At the r²SCAN+rVV10 level, the barium tantalum selenide BaTaSe₃ [#194] shows a net magnetization of 0.00 μB/atom.

At the DFT (r2SCAN) level, Y4Zr3O12 [P-1] shows a net magnetization of 0.00 μB/atom.